Computed values

r2SCAN+U gives Cr10SrO15 (space group Cmce) a net magnetic moment μ of 0.00 μB/atom.

r2SCAN+U gives NiCr3S6O24 (space group R3) a net magnetic moment μ of 0.18 μB/atom.

r²SCAN predicts that Nb5Ba5O14 (space group P2/m) has a net magnetic moment μ of 0.02 μB/atom.

r²SCAN gives Pt5CoMn2 (space group Pbam) a net magnetic moment μ of 0.00 μB/atom.

r²SCAN gives Ga3Ir2Ni3 (space group Cmmm) a net magnetic moment μ of 0.09 μB/atom.

r2SCAN+rVV10 gives GaMnCu2Te4 (space group I-42m) a net magnetic moment μ of 0.50 μB/atom.

r²SCAN gives Na2CuGaF7 (space group C2/c) a net magnetic moment μ of 0.00 μB/atom.

r2SCAN+rVV10 predicts that InCe3Rb4S8 (space group R-3m) has a net magnetic moment μ of 0.18 μB/atom.

r²SCAN predicts that Ga5ZnCo2 (space group P42/m) has a net magnetic moment μ of 0.11 μB/atom.

r²SCAN gives TlPuO6Se (space group P1) a net magnetic moment μ of 0.11 μB/atom.

r²SCAN predicts that Pt3Ti2Mg (space group Cmmm) has a net magnetic moment μ of 0.00 μB/atom.

r2SCAN+U gives Cu2CaO3 (space group Cmmm) a net magnetic moment μ of 0.00 μB/atom.

r2SCAN+rVV10 predicts that Rb3Ac2UTe6 (space group C2/m) has a net magnetic moment μ of 0.25 μB/atom.

r2SCAN+U+rVV10 gives Cs2RbVBr6 (space group Fm-3m) a net magnetic moment μ of 0.20 μB/atom.

r2SCAN+rVV10 gives CsRbFe2Se4 (space group C2) a net magnetic moment μ of 0.00 μB/atom.

r²SCAN gives Sn4CuCoSr2 (space group Amm2) a net magnetic moment μ of 0.00 μB/atom.

r²SCAN predicts that AmB2H8 (space group Fdd2) has a net magnetic moment μ of 0.64 μB/atom.

r²SCAN predicts that Ni5Fe2Zr2 (space group C2/m) has a net magnetic moment μ of 0.67 μB/atom.

r2SCAN+rVV10 gives La7AsCl12 (space group R-3) a net magnetic moment μ of 0.01 μB/atom.

r²SCAN predicts that Ir2RhNi2 (space group P-3m1) has a net magnetic moment μ of 0.32 μB/atom.

r2SCAN+U predicts that Ni2CuTeO6 (space group P1) has a net magnetic moment μ of 0.10 μB/atom.

r2SCAN+rVV10 predicts that NpSrNa2Br8 (space group P2/m) has a net magnetic moment μ of 0.25 μB/atom.

r²SCAN gives PtMg3Y4 (space group P4/mmm) a net magnetic moment μ of 0.00 μB/atom.

r²SCAN gives Ga3Sc4Y2C3 (space group C2/c) a net magnetic moment μ of 0.09 μB/atom.